First-principles data

With r2SCAN meta-GGA, we obtain for MgS2O7 [P212121] a density of 2.52 g/cc, an energy relative to competing phases of 27 meV/atom and an atomization energy per atom of 4.52 eV/atom.
Calculations on Sc<sub>2</sub>Te [Pnma, No. 62] with r2SCAN meta-GGA yield a density of 5.08 g/cc, an energy relative to competing phases of -7 meV/atom, an atomization energy per atom of 4.37 eV/atom and a total DOS at the Fermi energy of 0.80 per eV per atom.
Measurements on ZrB2 (P6/mmm) find a density of 6.085 g/cm³ and a cohesive energy of 484.15 kcal/mol, or 6.9983 eV per atom (derived from the formation enthalpy). With r2SCAN meta-GGA, we obtain for AlB2-type ZrB2 [P6/mmm] a density of 6.07 g/cc, an energy relative to competing phases of -279 meV/atom, an atomization energy per atom of 7.07 eV/atom and a total DOS at the Fermi energy of 0.09 per eV per atom.
With r2SCAN meta-GGA, we obtain for NiPd<sub>3</sub> [Pm-3m, No. 221] a density of 11.20 g/cc, an energy relative to competing phases of 51 meV/atom, an atomization energy per atom of 4.21 eV/atom and a total DOS at the Fermi energy of 1.29 per eV per atom.
Calculations on Li<sub>3</sub>Pd<sub>3</sub>Be<sub>2</sub> [P-62m, No. 189] with r2SCAN meta-GGA yield a density of 5.95 g/cc, an energy relative to competing phases of -8 meV/atom, an atomization energy per atom of 3.53 eV/atom and a total DOS at the Fermi energy of 0.23 per eV per atom.
Measurements on HgSe (sphalerite, F-43m) find a density of 8.25 g/cm³. With HSE06+D3, we obtain for wurtzite HgSe a density of 8.23 g/cc and an energy relative to competing phases of 7 meV/atom.
Calculations on KAg<sub>3</sub>Te<sub>2</sub> [C2/m, No. 12] with r2SCAN+rVV10 yield a density of 6.32 g/cc, an energy relative to competing phases of -4 meV/atom and an atomization energy per atom of 3.01 eV/atom.
Calculations on Zr<sub>6</sub>Pd<sub>7</sub>Ga<sub>16</sub> [Fm-3m, No. 225] with r2SCAN meta-GGA yield a density of 8.28 g/cc, an energy relative to competing phases of 47 meV/atom, an atomization energy per atom of 4.36 eV/atom and a total DOS at the Fermi energy of 0.22 per eV per atom.
With r2SCAN meta-GGA, we obtain for La<sub>12</sub>Y<sub>11</sub>GaO<sub>24</sub>(O<sub>2</sub>)<sub>12</sub> [Cm, No. 8] a density of 5.70 g/cc, an energy relative to competing phases of 59 meV/atom and an atomization energy per atom of 6.29 eV/atom.
With r2SCAN meta-GGA, we obtain for Ir<sub>3</sub>Ag<sub>7</sub> [Cmmm, No. 65] a density of 13.23 g/cc, an energy relative to competing phases of 396 meV/atom, an atomization energy per atom of 3.75 eV/atom and a total DOS at the Fermi energy of 0.52 per eV per atom.
Calculations on ZrTaTc2 [Fm-3m] with r2SCAN meta-GGA yield a density of 11.65 g/cc, an energy relative to competing phases of 4 meV/atom, an atomization energy per atom of 7.04 eV/atom and a total DOS at the Fermi energy of 0.77 per eV per atom.
With r2SCAN meta-GGA, we obtain for BaCu<sub>4</sub>S<sub>4</sub> [I4/m, No. 87] a density of 5.09 g/cc, an energy relative to competing phases of 14 meV/atom, an atomization energy per atom of 4.03 eV/atom and a total DOS at the Fermi energy of 0.53 per eV per atom.